When Sr₂ZrIrO₆ in P4/mmm is calculated with PBE, the calculated density is 6.747 g/cm³, the mean nearest-neighbor separation is 2.191 Å, the a-axis lattice constant is 4.088 Å, the lattice constant c is 8.169 Å and the mean Ir-site bond distance (CN = 6) is 2.030 Å.